Formula  System  Theory  Remark  Result
ZnMe2 adsorbed on bare β-Ga2O3(010)  molecular adsorption, coverage 0.73 nm⁻²  r²SCAN+rVV10  the surface is metastable, as it has a lower form; at best metastable, as a reacted form is lower in r2SCAN+rVV10  net Bader charge on the adsorbate 0.32 e; vacuum level shift on adsorption -0.86 eV
BuPO3H2 adsorbed on bare TiN(100)  molecular adsorption, coverage 0.56 nm⁻²  r²SCAN+rVV10  at best metastable, as a reacted form is lower in r2SCAN+rVV10  net Bader charge on the adsorbate -0.03 e; work function change on adsorption 0.06 eV
CH2CHCCH2/Rh(111) adsorption system  -  rev-vdW-DF2  -  net Bader charge on the adsorbate -0.28 e; work function change on adsorption (one adsorbate per 1.01 nm²) -0.58 eV; highest harmonic wavenumber of the adsorbate 3022 cm-1
TaF5 on clean NiSi(010) (Pnma setting, b the shortest axis)  molecular adsorption, coverage 0.89 nm⁻²  r²SCAN+rVV10  partly dissociated, with a bond stretched by over 18%; the thin slab distorts; at best metastable, as a reacted form is lower in r2SCAN+rVV10  net Bader charge on the adsorbate -0.64 e; work function change on adsorption 0.49 eV
CNH2/C54-TiSi2(131) (Si/Ti-terminated, axis convention a < b < c)  -  rev-vdW-DF2  -  net Bader charge on the adsorbate -1.36 e; work function change on adsorption (one adsorbate per 1.11 nm²) -0.52 eV; highest harmonic wavenumber of the adsorbate 3409 cm-1
BBB adsorbed on Ir(211)  -  rev-vdW-DF2  -  net Bader charge on the adsorbate 0.28 e; work function change on adsorption (one adsorbate per 1.09 nm²) 0.06 eV; highest harmonic wavenumber of the adsorbate 1082 cm-1
adsorbed CH3N(CH2)CH3 on Al-terminated Al3Ti(110)  -  rev-vdW-DF2  -  net Bader charge on the adsorbate -0.82 e; work function change on adsorption (one adsorbate per 1.4 nm²) -0.55 eV; highest harmonic wavenumber of the adsorbate 3019 cm-1
C atom adsorbed on the Ru(10-11) surface  -  rev-vdW-DF2  -  net Bader charge on the adsorbate -0.77 e; work function change on adsorption (one adsorbate per 0.93 nm²) 0.06 eV; highest harmonic wavenumber of the adsorbate 541 cm-1
BuNH2 adsorbed on bare Mo(110)  molecular adsorption, coverage 0.89 nm⁻²  r²SCAN+rVV10  -  net Bader charge on the adsorbate -0.01 e; work function change on adsorption -1.08 eV
HF on unpassivated GaP(110)  molecular adsorption, coverage 0.80 nm⁻²  r²SCAN+rVV10  -  net Bader charge on the adsorbate -0.09 e; vacuum level shift on adsorption 0.02 eV
BrF3 on hydroxylated α-Al2O3(0001) with 15.3 bridging OH per nm²  molecular adsorption, coverage 0.73 nm⁻²  r²SCAN+rVV10  -  net Bader charge on the adsorbate -0.25 e; vacuum level shift on adsorption 0.98 eV
Al(N(CH3)2)(dmap) adsorbed on Al-terminated θ-CuAl2(001)  dmap: 1-dimethylamino-2-propoxide  rev-vdW-DF2  -  net Bader charge on the adsorbate -0.43 e; work function change on adsorption (one adsorbate per 1.83 nm²) -1.25 eV; highest harmonic wavenumber of the adsorbate 3045 cm-1